{"formula": "tetragonal Pt5Ga2Si8 (platinum gallium silicide)", "sg": "I4/m, tetragonal", "xc": "DFT-r2SCAN", "calculated density [g cm⁻³]": 9.20, "decomposition energy (negative if stable) [meV/atom]": -5, "atomization energy per atom [eV/atom]": 5.28, "density of states at the Fermi level [per eV per atom]": 0.18}
{"formula": "tetragonal intermetallic CoIr2Al3", "sg": "P4/mmm, tetragonal", "xc": "DFT-r2SCAN", "calculated density [g cm⁻³]": 11.36, "decomposition energy (negative if stable) [meV/atom]": 8, "atomization energy per atom [eV/atom]": 5.84, "density of states at the Fermi level [per eV per atom]": 0.16}
{"formula": "trigonal BaSi2O5 (barium disilicate)", "sg": "P3_121, trigonal", "xc": "DFT-r2SCAN", "calculated density [g cm⁻³]": 3.95, "decomposition energy (negative if stable) [meV/atom]": 83, "atomization energy per atom [eV/atom]": 6.29, "expt.": "BaSi2O5 (phase not stated): density = 3.7 g/cm³ (orthorhombic)"}
{"formula": "monoclinic GaNaO6SbY", "sg": "Pc, monoclinic", "xc": "r²SCAN+rVV10", "calculated density [g cm⁻³]": 5.95, "decomposition energy (negative if stable) [meV/atom]": 46, "atomization energy per atom [eV/atom]": 5.27}
{"formula": "rhombohedral Bi2HgIr7Rh2Sn8", "sg": "R-3m, rhombohedral", "xc": "DFT-r2SCAN", "calculated density [g cm⁻³]": 12.45, "atomization energy per atom [eV/atom]": 4.82, "density of states at the Fermi level [per eV per atom]": 0.389}
{"formula": "cubic ZnAl2S4 (zinc aluminum sulfide)", "sg": "Fd-3m, cubic", "xc": "r²SCAN+rVV10", "calculated density [g cm⁻³]": 3.30, "decomposition energy (negative if stable) [meV/atom]": -40, "atomization energy per atom [eV/atom]": 4.28, "expt.": "density = 3.3 g/cm³ (spinel, experimental density)"}
{"formula": "orthorhombic TiGe (titanium germanide)", "sg": "Pnma, orthorhombic", "xc": "DFT-PBEsol", "calculated density [g cm⁻³]": 6.41, "density of states at the Fermi level [per eV per atom]": 0.23, "expt.": "TiGe (orthorhombic, Pmm2): density = 5.86 g/cm³"}
{"formula": "AlTaO4", "sg": "C2/m", "xc": "DFT-r2SCAN", "calculated density [g cm⁻³]": 6.41, "decomposition energy (negative if stable) [meV/atom]": 10, "atomization energy per atom [eV/atom]": 7.00, "expt.": "AlTaO4 (alumotantite, Pbcn): density = 7.47 g/cm³"}
{"formula": "tetragonal GeSc2Te", "sg": "P4/nmm, tetragonal", "xc": "DFT-r2SCAN", "calculated density [g cm⁻³]": 5.10, "decomposition energy (negative if stable) [meV/atom]": 113, "atomization energy per atom [eV/atom]": 4.64, "density of states at the Fermi level [per eV per atom]": 0.29}
{"formula": "orthorhombic NbB (niobium monoboride)", "sg": "Pnma, orthorhombic", "xc": "DFT-r2SCAN", "calculated density [g cm⁻³]": 7.53, "decomposition energy (negative if stable) [meV/atom]": 6, "atomization energy per atom [eV/atom]": 7.13, "density of states at the Fermi level [per eV per atom]": 0.20, "expt.": "NbB (Cmcm): density = 7.5 g/cm³"}
{"formula": "rhombohedral BaCaH6LiRb", "sg": "R3, rhombohedral", "xc": "DFT-r2SCAN", "calculated density [g cm⁻³]": 2.94, "atomization energy per atom [eV/atom]": 2.54}
{"formula": "CsRbCu2TiO4", "sg": "Ima2", "xc": "r²SCAN+rVV10", "calculated density [g cm⁻³]": 4.68, "decomposition energy (negative if stable) [meV/atom]": 106, "atomization energy per atom [eV/atom]": 4.77}
{"formula": "tetragonal ordered ZrSe0.5S0.5", "sg": "P4_2/n, tetragonal", "xc": "DFT-r2SCAN", "calculated density [g cm⁻³]": 5.33, "decomposition energy (negative if stable) [meV/atom]": 387, "atomization energy per atom [eV/atom]": 5.54, "density of states at the Fermi level [per eV per atom]": 0.59}
{"formula": "monoclinic Cs2Cu2GeO6Ti", "sg": "P2_1/m, monoclinic", "xc": "DFT-r2SCAN", "calculated density [g cm⁻³]": 4.63, "decomposition energy (negative if stable) [meV/atom]": 72, "atomization energy per atom [eV/atom]": 4.76}
{"formula": "cubic CrO2 (chromium(IV) oxide)", "sg": "Pa-3, cubic", "xc": "DFT-r2SCAN", "calculated density [g cm⁻³]": 5.32, "decomposition energy (negative if stable) [meV/atom]": 167, "atomization energy per atom [eV/atom]": 5.07, "density of states at the Fermi level [per eV per atom]": 0.15, "expt.": "CrO2 (P42/mnm): density = 4.9 g/cm³, cohesive energy = 5.16 eV per atom"}
{"formula": "triclinic Mo2O36Sc17TaTc", "sg": "P1, triclinic", "xc": "DFT-r2SCAN", "calculated density [g cm⁻³]": 4.67, "decomposition energy (negative if stable) [meV/atom]": 19, "atomization energy per atom [eV/atom]": 6.89}
{"formula": "KHf2N3", "sg": "I4/mmm", "xc": "DFT-r2SCAN", "calculated density [g cm⁻³]": 7.93, "atomization energy per atom [eV/atom]": 6.26}
{"formula": "Cs2CaLu4Te8", "sg": "Pmma", "xc": "r²SCAN+rVV10", "calculated density [g cm⁻³]": 6.37, "decomposition energy (negative if stable) [meV/atom]": 19, "atomization energy per atom [eV/atom]": 4.42}
{"formula": "tetragonal SrAl2Ge2 (strontium aluminum germanide)", "sg": "I4/mmm, tetragonal", "xc": "DFT-r2SCAN", "calculated density [g cm⁻³]": 4.26, "atomization energy per atom [eV/atom]": 3.76, "density of states at the Fermi level [per eV per atom]": 0.119}
{"formula": "monoclinic BeCr7O48Sr16W8", "sg": "C2, monoclinic", "xc": "r²SCAN+U", "calculated density [g cm⁻³]": 6.91, "decomposition energy (negative if stable) [meV/atom]": 29}
{"formula": "trigonal intermetallic Cd2Zn", "sg": "P-3m1, trigonal", "xc": "r²SCAN+rVV10", "calculated density [g cm⁻³]": 8.41, "atomization energy per atom [eV/atom]": 1.36, "density of states at the Fermi level [per eV per atom]": 0.303}
{"formula": "orthorhombic Sc2Hf5Ti2N10 (scandium hafnium titanium nitride)", "sg": "Cmcm, orthorhombic", "xc": "DFT-r2SCAN", "calculated density [g cm⁻³]": 9.56, "decomposition energy (negative if stable) [meV/atom]": 33, "atomization energy per atom [eV/atom]": 7.09, "density of states at the Fermi level [per eV per atom]": 0.27}
{"formula": "monoclinic intermetallic WAl3", "sg": "C2/m, monoclinic", "xc": "DFT-r2SCAN", "calculated density [g cm⁻³]": 7.32, "decomposition energy (negative if stable) [meV/atom]": 28, "atomization energy per atom [eV/atom]": 4.86, "density of states at the Fermi level [per eV per atom]": 0.10}
{"formula": "In4TiO4", "sg": "I-4", "xc": "r²SCAN+rVV10", "calculated density [g cm⁻³]": 5.65, "decomposition energy (negative if stable) [meV/atom]": 234, "atomization energy per atom [eV/atom]": 4.59, "density of states at the Fermi level [per eV per atom]": 0.03}
{"formula": "Sr3Al2N4", "sg": "Pnna", "xc": "DFT-r2SCAN", "calculated density [g cm⁻³]": 4.40, "decomposition energy (negative if stable) [meV/atom]": -31, "atomization energy per atom [eV/atom]": 4.74, "expt.": "Sr3Al2N4 (orthorhombic): density = 4.38 g/cm³ (single crystal, calculated from lattice parameters)"}
{"formula": "orthorhombic Br32Ca16Cs15I16Na", "sg": "Fmm2, orthorhombic", "xc": "r²SCAN0", "calculated density [g cm⁻³]": 3.83, "decomposition energy (negative if stable) [meV/atom]": 14}
{"formula": "monoclinic Ca7Cu16PdO32 (calcium copper palladium oxide)", "sg": "P2, monoclinic", "xc": "r²SCAN+U", "calculated density [g cm⁻³]": 5.25, "decomposition energy (negative if stable) [meV/atom]": 36, "density of states at the Fermi level [per eV per atom]": 0.12}
{"formula": "tetragonal CLa2Si", "sg": "I-42d, tetragonal", "xc": "DFT-r2SCAN", "calculated density [g cm⁻³]": 5.54, "decomposition energy (negative if stable) [meV/atom]": 30, "atomization energy per atom [eV/atom]": 5.58, "density of states at the Fermi level [per eV per atom]": 0.42}
{"formula": "orthorhombic Ni5Ga4As2 (nickel gallium arsenide)", "sg": "Immm, orthorhombic", "xc": "DFT-r2SCAN", "calculated density [g cm⁻³]": 7.27, "decomposition energy (negative if stable) [meV/atom]": 184, "atomization energy per atom [eV/atom]": 3.87, "density of states at the Fermi level [per eV per atom]": 0.56}
{"formula": "hexagonal TiP (titanium monophosphide)", "sg": "P6_3/mmc, hexagonal", "xc": "DFT-r2SCAN", "calculated density [g cm⁻³]": 4.23, "decomposition energy (negative if stable) [meV/atom]": -178, "atomization energy per atom [eV/atom]": 5.35, "density of states at the Fermi level [per eV per atom]": 0.39, "expt.": "density = 4.08 g/cm³ (hexagonal, 298 K)"}
{"formula": "trigonal Al5CsIr8Pt4Sc9Te2", "sg": "P3m1, trigonal", "xc": "DFT-r2SCAN", "calculated density [g cm⁻³]": 9.80, "decomposition energy (negative if stable) [meV/atom]": 77, "atomization energy per atom [eV/atom]": 5.93, "density of states at the Fermi level [per eV per atom]": 0.18}
{"formula": "hexagonal AlTaN2 (aluminum tantalum nitride)", "sg": "P6_3mc, hexagonal", "xc": "DFT-r2SCAN", "calculated density [g cm⁻³]": 9.25, "decomposition energy (negative if stable) [meV/atom]": 276, "atomization energy per atom [eV/atom]": 6.50}